Computed values

[r2SCAN+rVV10] polar Pca2₁ phase of Hf0.5Zr0.5O2 with 6.25 cat.% Y and 6.25 cat.% Ta, (001) film, in-plane biaxial strain -2%, a single quasi-random Hf14Zr14Y2Ta2O64 configuration: mean bond distance of Ta to its bonded neighbours = 2.036 Å